First-principles data

Task: estimate the r²SCAN+SOC result for neutral V_Si (14-fold site) in TiTaNi2Si2 in Amm2, no. 38 (supercell of 24 atoms).
Answer: density of states within about 0.4 eV of the Fermi level 0.614 states/eV per atom

Task: estimate the DFT (PBEsol) result for the (110) surface of VWPd4 in P4/mmm, no. 123 (3.9 Å thick layer).
Answer: surface energy 2.34 J/m²

Task: estimate the SOGGA result for neutral V_Ta in TaRhCoZn in I-4m2, no. 119 (32-site supercell, all Δμ = 0 relative to the elemental phases) (remark: doubtful: it includes the strain energy of another functional's geometry).
Answer: formation energy 3.74 eV

Task: estimate the BLYP result for the (110) surface of ScHfCu in I4mm, no. 107 (8.9 Å thick layer).
Answer: work function 2.47 eV